Calculated properties

Al4Fe5Cr (P4/mmm) / AM05 / average DOS within approximately ±0.2 eV of the Fermi level 1.156 states/eV per atom / spin polarization near the Fermi level 3.95 % / maximum local spin moment 0.655 μB
Ga2SSe2 (P-3m1) / TM / average DOS within approximately ±0.2 eV of the Fermi level 0.243 states/eV per atom
Al4Ga3Ba2Ge (P-4m2), (001) biaxial strain, ε∥ = +4.5%, ε⊥ = 0 / HSE03 / average DOS within approximately ±0.2 eV of the Fermi level 0.249 states/eV per atom / strain energy 33.25 meV/atom / average in-plane stress (tensile positive) 4.605 GPa
ScNi4In (F-43m) / HSE06 hybrid DFT / average DOS within approximately ±0.2 eV of the Fermi level 0.517 states/eV per atom
Mn4FePtNi4 (P4mm) / r2SCAN meta-GGA / average DOS within approximately ±0.2 eV of the Fermi level 0.557 states/eV per atom / spin polarization near the Fermi level -51.87 % / maximum local spin moment 3.749 μB
Al4InRh5 (P4/mmm) / BEEF-vdW / average DOS within approximately ±0.2 eV of the Fermi level 0.277 states/eV per atom
AlCr2N (P6_3/mmc) / HSE06 hybrid DFT / average DOS within approximately ±0.2 eV of the Fermi level 0.336 states/eV per atom / spin polarization near the Fermi level -1.95 % / maximum local spin moment 2.722 μB
C40 TiSi2 (P6_222), under biaxial strain of -1% in the (10-10) plane / MS-B86bl / average DOS within approximately ±0.2 eV of the Fermi level 0.376 states/eV per atom
Ir4LaCaAs4 (P4/mmm), under biaxial strain of +1.5% in the (001) plane / HSE06 hybrid DFT / average DOS within approximately ±0.2 eV of the Fermi level 0.325 states/eV per atom
InCuPdHf (F-43m) / WC / average DOS within approximately ±0.2 eV of the Fermi level 0.386 states/eV per atom / average electron speed at the Fermi level 5.273 10⁵ m/s
Pb2InPd2RuMg3 (Amm2) / HISS / average DOS within approximately ±0.2 eV of the Fermi level 0.360 states/eV per atom
Sc2Na2As2O (I4/mmm) / v2-sregTM / average DOS within approximately ±0.2 eV of the Fermi level 0.084 states/eV per atom
CoB (I41/amd) / HSE06 hybrid DFT / average DOS within approximately ±0.2 eV of the Fermi level 0.268 states/eV per atom / G_VRH 173.5 GPa / modulus of elasticity (Hill average) 443.3 GPa / elastic stiffness constant C11 514.4 GPa / elastic stiffness constant C12 227.3 GPa / elastic stiffness constant C13 213.8 GPa
Ti3S2SeTe3 (R3) / r2SCAN+D3(BJ) / average DOS within approximately ±0.2 eV of the Fermi level 0.383 states/eV per atom
Ru3Mn (Pmmn), constrained to the MnFe3 lattice / r2SCAN meta-GGA / average DOS within approximately ±0.2 eV of the Fermi level 0.658 states/eV per atom
VAsSiO (Pmma), constrained to the CrAsSiO lattice / r2SCAN meta-GGA / average DOS within approximately ±0.2 eV of the Fermi level 0.349 states/eV per atom / spin polarization near the Fermi level -20.39 % / maximum local spin moment 1.687 μB
GaZnTiZr (I-4m2), (001) biaxial strain, ε∥ = -3.6%, ε⊥ = 0 / DFT (PBEsol) / average DOS within approximately ±0.2 eV of the Fermi level 0.715 states/eV per atom / average electron speed at the Fermi level 3.715 10⁵ m/s / strain energy 39.55 meV/atom / average in-plane stress (tensile positive) -10.95 GPa
PtTiSe2Te2 (P3m1), -1.5% strain applied along the [1-100] axis / r2SCAN+D3(BJ) / average DOS within approximately ±0.2 eV of the Fermi level 0.269 states/eV per atom / strain energy 1.600 meV/atom / σ_uniaxial (tensile > 0) -1.391 GPa
Ge3Si3C4 (R3m), at 4 gigapascals / r2SCAN meta-GGA / average DOS within approximately ±0.2 eV of the Fermi level 0.197 states/eV per atom
RhHgSi2 (P4/nmm) / r2SCAN+SOC / average DOS within approximately ±0.2 eV of the Fermi level 0.286 states/eV per atom
W2V5 (R-3m), constrained to the Ta5W2 lattice / DFT (PBEsol) / average DOS within approximately ±0.2 eV of the Fermi level 1.532 states/eV per atom
Co4Rh (I4/m) / DFT (PBEsol) / average DOS within approximately ±0.2 eV of the Fermi level 1.313 states/eV per atom / spin polarization near the Fermi level -50.02 % / maximum local spin moment 1.702 μB / magnetocrystalline anisotropy energy (positive for an easy axis) -0.018 meV/atom / Ku -0.258 MJ/m³ / orbital moment of the most magnetic element 0.075 μB
WScMg2O6 (R3) / DFT (PBEsol) / average DOS within approximately ±0.2 eV of the Fermi level 0.656 states/eV per atom
Co2Zr (Fd-3m) / DFT (PBEsol) / average DOS within approximately ±0.2 eV of the Fermi level 1.233 states/eV per atom